Within harmonic transition-state theory on rev-vdW-DF2, the reaction SiI* + H* → HI* + Si* on Si-terminated TaSi2(10-12) precovered with 7.9 Si per nm² (1.53 nm² cell) (remark: this method missed its lab check on clean surfaces' barriers) is found to have a log10 of the backward rate constant in s⁻¹ (300 °C, per site at unit coverages) of 12.2.

Within harmonic transition-state theory on r2SCAN+rVV10//rev-vdW-DF2, RhCl(CO)(a) → RhCl(a) + CO(a) on oxygen-precovered rhodium (211) at 15.0 O nm⁻² (surface cell area 1.07 nm²) (remark: the same calculation in rev-vdW-DF2 missed its lab check on clean surfaces' barriers; the surface itself rearranges; the layer rearranges into a higher form than its reference, and a lower one may exist; an adsorbed state may be short-lived; the search may have missed a lower arrangement of the layer; the slab's lower magnetic state isn't used) is found to have a log10 of the backward rate constant in s⁻¹ (300 °C, per site at unit coverages) of -2.9.

CO₂* → CO* + O* on Mo(321) at a CO precoverage of 9.0 nm⁻² (surface cell area 1.11 nm²) was studied in harmonic transition-state theory on optB88-vdW//rev-vdW-DF2 (remark: the same calculation in rev-vdW-DF2 missed its lab check on clean surfaces' barriers; the surface itself rearranges; the layer rearranges into a lower form than its reference; the layer rearranges into a higher form than its reference, and a lower one may exist; the layer has a lower arrangement that the search missed; the barrier may be far too high, as the path may not begin at the reactant's lowest pose; the search may have missed a lower arrangement of the layer), where its log10 of the backward rate constant in s⁻¹ (300 °C, per site at unit coverages) equals 2.7.

Within harmonic transition-state theory on r2SCAN+rVV10//rev-vdW-DF2, Co(CO)₃(NO)* → Co(CO)₃* + NO* on Co/Si-terminated CoSi₂(110) (remark: the same calculation in rev-vdW-DF2 missed its lab check on barriers; the saddle has no imaginary mode on a rigid slab; it probably has a faster way to split) is found to have a log10 of the backward rate constant in s⁻¹ (300 °C, per site at unit coverages) of 7.4 and a log10 of the reaction probability per collision from the gas (300 °C) of 0.0.

the reaction H2* → 2 H* on Al-terminated γ-TiAl(110) precovered with 4.4 N(CH3)2 per nm² (surface cell area 1.37 nm²) was studied in harmonic transition-state theory on RPBE//rev-vdW-DF2 (remark: the saddle is mainly another motion than the bond's breaking), where its log10 of the backward rate constant in s⁻¹ (300 °C, per site at unit coverages) equals -4.6 and its log10 of the reaction probability per collision from the gas (300 °C, if the layer doesn't block it) equals -9.4.

the reaction Al(CH3)* → Al* + CH3* on Al/Rh-terminated RhAl(110) precovered with 5.9 Al(CH3) per nm² (surface cell area 1.01 nm²) was studied in harmonic transition-state theory on optB88-vdW//rev-vdW-DF2 (remark: the same calculation in rev-vdW-DF2 missed its lab check on clean surfaces' barriers; the layer rearranges into a higher form than its reference, and a lower one may exist; the barrier may be too high, as the path starts above the reactants' lowest state; the saddle has no imaginary mode on a rigid slab), where its log10 of the backward rate constant in s⁻¹ (300 °C, per site at unit coverages) equals 10.9.

the surface reaction WF₆(ads) + SiH₃(ads) → WF₅(ads) + SiH₃F(ads) on W(110) was studied in harmonic transition-state theory on r2SCAN+rVV10//rev-vdW-DF2 (remark: the same calculation in rev-vdW-DF2 missed its lab check on barriers; DFT didn't follow the whole path), where its log10 of the backward rate constant in s⁻¹ (300 °C, per site at unit coverages) equals -7.7.

the reaction Si₃H₈* + Br* → SiH₃SiH₂SiH₂* + HBr* on Sc/Si-terminated ScSi(010) (axes c < a < b) was studied in harmonic transition-state theory on rev-vdW-DF2 (remark: this method missed its lab check on barriers; an adsorbate has partly split; no saddle, and the path may rise further), where its log10 of the backward rate constant in s⁻¹ (300 °C, per site at unit coverages) equals 7.9.

MoBr_ad → Mo_ad + Br_ad on MoSi₂(101̄1) (hexagonal, Si termination) was studied in harmonic transition-state theory on rev-vdW-DF2 (remark: this method missed its lab check on barriers; the surface itself rearranges; no saddle, and the path may rise further), where its log10 of the backward rate constant in s⁻¹ (300 °C, per site at unit coverages) equals 12.4.

the dissociation of adsorbed AlH(CH₃)₂ into adsorbed AlH(CH₃) and CH₃ on mixed Al/Co-terminated CoAl(110) precovered with 14.3 aluminum atoms per nm² (surface cell area 0.91 nm²) was studied in harmonic transition-state theory on optB88-vdW//rev-vdW-DF2 (remark: the same calculation in rev-vdW-DF2 missed its lab check on clean surfaces' barriers), where its log10 of the backward rate constant in s⁻¹ (300 °C, per site at unit coverages) equals 8.2 and its log10 of the reaction probability per collision from the gas (300 °C) equals 0.0.

Within harmonic transition-state theory on optB88-vdW//rev-vdW-DF2, the reaction CH3C(CH)CH* → CH3C(C)CH* + H* on Al/Cu-terminated θ-CuAl2(101) (remark: the same calculation in rev-vdW-DF2 missed its lab check on barriers) is found to have a log10 of the backward rate constant in s⁻¹ (300 °C, per site at unit coverages) of 3.6.

the reaction Ni(cyclo[CCHCHCHCH])(CH2CHCH2)* → Ni(CH2CHCH2)* + cyclo[CCHCHCHCH]* on Ni/Si-terminated NiSi(010) (axes b < a < c) was studied in harmonic transition-state theory on r2SCAN+rVV10//rev-vdW-DF2 (remark: the same calculation in rev-vdW-DF2 missed its lab check on barriers), where its log10 of the backward rate constant in s⁻¹ (300 °C, per site at unit coverages) equals 1.5.

Within harmonic transition-state theory on rev-vdW-DF2, the surface reaction SiHF₃_ads → SiF₃_ads + H_ads on single-crystal Ir(100) (remark: this method missed its lab check on barriers; it probably has a faster way to split; no saddle was found on the path; a reactant or product has no intact minimum) is found to have a log10 of the backward rate constant in s⁻¹ (300 °C, per site at unit coverages) of -1.6.